At the r²SCAN level, Sc5ZrPt4 (P4/mmm) shows an imaginary part of the interband dielectric function at 0.5 eV of 85, an imaginary part of the interband dielectric function at 0.75 eV of 41, an imaginary part of the interband dielectric function at 1 eV of 37, an imaginary part of the interband dielectric function at 1.25 eV of 23, an imaginary part of the interband dielectric function at 1.5 eV of 16 and an imaginary part of the interband dielectric function at 2 eV of 10.

At the r²SCAN level, Mg6Ir2Au (P-3m1) shows an imaginary part of the interband dielectric function at 0.5 eV of 57, an imaginary part of the interband dielectric function at 0.75 eV of 65, an imaginary part of the interband dielectric function at 1 eV of 42, an imaginary part of the interband dielectric function at 1.25 eV of 25, an imaginary part of the interband dielectric function at 1.5 eV of 17 and an imaginary part of the interband dielectric function at 2 eV of 15.

At the r²SCAN level, Sc2IrCu (P4/mmm) shows an imaginary part of the interband dielectric function at 3 eV of 10 and an imaginary part of the interband dielectric function at 5 eV of 13.

At the r²SCAN+rVV10 level, InSb3 (P4/nmm) shows an imaginary part of the interband dielectric function at 3 eV of 15 and an imaginary part of the interband dielectric function at 5 eV of 5.6.

At the r²SCAN+rVV10 level, BaYbPBr (R3m) shows an imaginary part of the interband dielectric function at 3 eV of 4.1 and an imaginary part of the interband dielectric function at 5 eV of 5.7.

At the r²SCAN level, LaSiF (Cmcm) shows an imaginary part of the interband dielectric function at 0.5 eV of 2.6, an imaginary part of the interband dielectric function at 0.75 eV of 1.2, an imaginary part of the interband dielectric function at 1 eV of 4.8, an imaginary part of the interband dielectric function at 1.25 eV of 13, an imaginary part of the interband dielectric function at 1.5 eV of 15 and an imaginary part of the interband dielectric function at 2 eV of 14.

At the r²SCAN level, Y3RhPd2In2Sn (Amm2) shows an imaginary part of the interband dielectric function at 0.5 eV of 33, an imaginary part of the interband dielectric function at 0.75 eV of 30, an imaginary part of the interband dielectric function at 1 eV of 28, an imaginary part of the interband dielectric function at 1.25 eV of 19, an imaginary part of the interband dielectric function at 1.5 eV of 17 and an imaginary part of the interband dielectric function at 2 eV of 17.

According to r²SCAN, Heusler GdAu2In has an imaginary part of the interband dielectric function at 0.5 eV of 75, an imaginary part of the interband dielectric function at 0.75 eV of 53, an imaginary part of the interband dielectric function at 1 eV of 44, an imaginary part of the interband dielectric function at 1.25 eV of 37, an imaginary part of the interband dielectric function at 1.5 eV of 19 and an imaginary part of the interband dielectric function at 2 eV of 12.